AlScLa$_2$O$_6$ (space group P2$_1$/c), Ca substitutional on Sc, 1-in-4 replacement; HISS (remark: doubtful); net spin magnetisation per cell: 1 μB
Ni$_2$RuW (100) surface (space group I$\bar{4}$m2), slab thickness = 7.4 Å; r²SCAN+rVV10; work function φ: 4.81 eV
CoFeTi$_2$Sb$_2$ (space group R3m); PBEsol; bulk modulus K: 149 GPa
ZnRh$_4$Zr$_2$Sc (11$\bar{2}$0) surface (space group R$\bar{3}$m), slab thickness = 4.5 Å; r²SCAN; density of electronic states g(E) within roughly 0.2 eV on either side of the Fermi level: 0.456 states/eV per atom